- HZO (HfZrO4) [No. 7], tungsten incorporated on the hafnium sublattice paired with aluminum incorporated on the zirconium sublattice (W_Hf–Al_Zr), polar orthorhombic phase, Hf and Zr in alternate (001) planes, charge 0, spin 1/2, about C1 symmetry, nucleus: Zr with 7 O at 2.03 to 2.31 Å, 3.45 Å from the atom with the most spin: DD-PBE0 on HSE06 geometries (remark: not checked against measurements) quadrupole interaction constant eQV_zz/h for zirconium-91 20.0 MHz
- monoclinic ZrO2 [P21/c], Mg on Zr's site next to N on O's site, charge +2, spin 1/2, on the O site with 3 Zr at a mean 2.09 Å, about C1 symmetry, nucleus: Zr with 7 O at 2.09 to 2.28 Å, 3.31 Å from the atom with the most spin: DD-PBE0 on HSE06 geometries quadrupole interaction constant eQV_zz/h for zirconium-91 -45.0 MHz, atomic spin population (Voronoi partitioning) 0.011 electrons